Computed values

| compound | system | theory | remark | core-level Pt 4f7/2 binding energy (from the Fermi level, calibrated to one measured line) [eV] | core-level Pt 4f7/2 binding-energy shift (relative to the substrate's own line) [eV] |
|---|---|---|---|---|---|
| Pt(111) with one fcc-bound O atom per four top-layer Pt atoms (2×2 periodicity) | surface Pt atom (bonded to 9 Pt, and to C of the adsorbate; 1.0 Å below the adsorbate-free surface's top heavy atom; one of 2 alike) beside the adsorbed product of the step RuCp2 → Ru(C5H5)* + C5H5*, adsorbate coverage of 0.94 per nm² | PBEsol ΔSCF on r²SCAN+rVV10 geometries | its lab check passed, but had no case like this; the program warned about the relaxation's electronic state; the product may have lower forms | 71.19 | 0.13 |